Computed values

r2SCAN meta-GGA run on lithium bismuthate in R3c, no. 161, temperature: 300 finished: share of the heat-carrying phonons' scattering that is by four-phonon collisions at 300 K by the Boltzmann equation in r2SCAN = 7 %, free path beyond which half of the heat is carried at 300 K by the Boltzmann equation in r2SCAN = 42.3 nm
r2SCAN meta-GGA run on Th2CN4 in P-3m1, no. 164, temperature: 300 finished: share of the heat-carrying phonons' scattering that is by four-phonon collisions at 300 K by the Boltzmann equation in r2SCAN = 15 %, free path beyond which half of the heat is carried at 300 K by the Boltzmann equation in r2SCAN = 34.7 nm
r2SCAN meta-GGA run on GaCuGe2P4 in I-4, no. 82, temperature: 300 finished: share of the heat-carrying phonons' scattering that is by four-phonon collisions at 300 K by the Boltzmann equation in r2SCAN = 10 %, free path beyond which half of the heat is carried at 300 K by the Boltzmann equation in r2SCAN = 397.6 nm, rise in the lattice thermal conductivity in r2SCAN at 300 K with one isotope of each element = 8.3 %
r2SCAN meta-GGA run on RhGaAc2O6 in R-3, no. 148, temperature: 300 finished: share of the heat-carrying phonons' scattering that is by four-phonon collisions at 300 K by the Boltzmann equation in r2SCAN = 18 %, free path beyond which half of the heat is carried at 300 K by the Boltzmann equation in r2SCAN = 2.0 nm
r2SCAN+rVV10 run on Ca3PdO4 in Immm finished: share of the heat-carrying phonons' scattering that is by four-phonon collisions at 300 K by the Boltzmann equation in r2SCAN = 21 %, lattice thermal conductivity in its best direction at 300 K by the Boltzmann equation in r2SCAN = 6.20 W/(m K)
r2SCAN meta-GGA run on aluminum orthotantalate in I4_1md, no. 109, temperature: 300, grain: 20 finished: share of the heat-carrying phonons' scattering that is by four-phonon collisions at 300 K by the Boltzmann equation in r2SCAN = 5 %, free path beyond which half of the heat is carried at 300 K by the Boltzmann equation in r2SCAN = 39.8 nm
r2SCAN meta-GGA run on Sr2CaUO6 in P21/c finished: share of the heat-carrying phonons' scattering that is by four-phonon collisions at 300 K by the Boltzmann equation in r2SCAN = 13 %
r2SCAN meta-GGA run on Ca6TlCl13 in R-3, no. 148, temperature: 300 finished: share of the heat-carrying phonons' scattering that is by four-phonon collisions at 300 K by the Boltzmann equation in r2SCAN = 17 %, free path beyond which half of the heat is carried at 300 K by the Boltzmann equation in r2SCAN = 5.7 nm
r2SCAN meta-GGA run on CsCuTeO3 in P21/m, temperature: 300 finished: share of the heat-carrying phonons' scattering that is by four-phonon collisions at 300 K by the Boltzmann equation in r2SCAN = 32 %, free path beyond which half of the heat is carried at 300 K by the Boltzmann equation in r2SCAN = 2.7 nm
r2SCAN+rVV10 run on TaOIBr in C2/m, no. 12, temperature: 300 finished: share of the heat-carrying phonons' scattering that is by four-phonon collisions at 300 K by the Boltzmann equation in r2SCAN = 10 %, free path beyond which half of the heat is carried at 300 K by the Boltzmann equation in r2SCAN = 35.4 nm
r2SCAN+rVV10 run on BaB2S4 in P4/nbm, no. 125, temperature: 300 finished: share of the heat-carrying phonons' scattering that is by four-phonon collisions at 300 K by the Boltzmann equation in r2SCAN = 6 %, free path beyond which half of the heat is carried at 300 K by the Boltzmann equation in r2SCAN = 23.0 nm
r2SCAN meta-GGA run on IrLiS2 in P-3m1, no. 164, temperature: 300 finished: share of the heat-carrying phonons' scattering that is by four-phonon collisions at 300 K by the Boltzmann equation in r2SCAN = 9 %, free path beyond which half of the heat is carried at 300 K by the Boltzmann equation in r2SCAN = 40.8 nm